Calculated properties

Formula, Case, Method, Remark, out-of-plane IR intensity per cell [km/mol]
H-covered Si(001)-2×1, "band of the scissor of SiH2 bonded to two Si (one mode per cell) at the reacting site before the step H* + H* → H2(g) (with one atom from each of two neighbouring top atoms that aren't dimerised (SiH-H and GeH-H); each site atom also has an outer H), 2.4 nm² cell", r²SCAN+rVV10, "not checked against measurements; this method's intensities are noisy on Si and Ge, and weak ones by twofold or more", 14
amorphous SiO2 with 4.1 OH per nm², "band of the bend of OH bonded to Si (mixed with the Si-O stretch of OH bonded to Si; the lower in wavenumber of 2 such; 2 modes per cell) at the reacting site before the step O-H* + O-HfCl3* → (O)2HfCl2* + HCl (earlier: HfCl4 binds at O-H and loses Cl as HCl), 1.5 nm² cell", rev-vdW-DF2, "not checked against measurements; one small patch, and a learned potential made the glass", 21